* Mo (bcc) sigma-5 (310)[001] symmetric tilt boundary containing W, solute concentration at the boundary of 1 atom/0.78 nm²: DFT (PBEsol) (remark: the same calculation in r2SCAN missed its lab check) segregation energy from a substitutional site in bulk Mo (negative if bound) (most stable site) 0.02 eV